Compound & Symmetry & Functional & Result \\
\hline
alpha-Si3Ta5 & - & r2SCAN, intrinsic part, bands filled at 300 K & spin Hall conductivity in r2SCAN -848 ħ/e S/cm; spin Hall conductivity in r2SCAN with the spin along its own flow 16 ħ/e S/cm \\
tetragonal InNbPd6 & P4/mmm & r2SCAN, intrinsic part, bands filled at 300 K & spin Hall conductivity in r2SCAN 185 ħ/e S/cm \\
tetragonal Bi3Ca7O2 & I4/mmm & r2SCAN, intrinsic part, bands filled at 300 K & spin Hall conductivity in r2SCAN -42 ħ/e S/cm; spin Hall conductivity in r2SCAN with the spin along its own flow 47 ħ/e S/cm \\
orthorhombic BIrPd & Fdd2 & r2SCAN, intrinsic part, bands filled at 300 K & spin Hall conductivity in r2SCAN 345 ħ/e S/cm; spin Hall conductivity in r2SCAN with the spin along its own flow 181 ħ/e S/cm \\
Y10Ge3Bi3 & P-62m & r2SCAN, intrinsic part, bands filled at 300 K & spin Hall conductivity in r2SCAN -88 ħ/e S/cm \\
Hf3Ga2 & P4/mbm & r2SCAN, intrinsic part, bands filled at 300 K & spin Hall conductivity in r2SCAN -240 ħ/e S/cm; spin Hall conductivity in r2SCAN with the spin along its own flow 43 ħ/e S/cm \\
monoclinic As3Bi4Se & Pm & r2SCAN, intrinsic part, bands filled at 300 K & spin Hall conductivity in r2SCAN 328 ħ/e S/cm; spin Hall conductivity in r2SCAN with the spin along its own flow 163 ħ/e S/cm \\
tetragonal SSb4Sc5 & I4/m & r2SCAN, intrinsic part, bands filled at 300 K & spin Hall conductivity in r2SCAN -43 ħ/e S/cm; spin Hall conductivity in r2SCAN with the spin along its own flow 7 ħ/e S/cm \\